Simulation summary

1. hexagonal CSn [P-6m2]: HSE06@PBE computed direct band gap 1.732 eV
2. TaSiC2 [R3m]: MACE-MPA-0 (machine-learned potential) formation enthalpy 0.05 eV/atom